Calculated properties

crystal  case  method  remark  result
amorphous InGaZnO4  O atom (bonded to 2 In, 1 Ga and 1 Zn at 1.96 to 2.18 Å), defect-free, quenched sample 7  LAK on r²SCAN geometries  such values missed their lab check; a learned potential made the glass  ¹⁷O quadrupole coupling constant (C_Q) -2.11 MHz
magnesium monoxide  substitutional sulfur impurity at the oxygen site, total magnetic moment 0 μB for q = +2 and 1 μB for q = +1  HISS  -  configuration coordinate displacement ΔQ for the +2/+1 transition 4.62 amu^½ Å; ΔR<sub>max</sub> between charge states +2 and +1 0.80 Å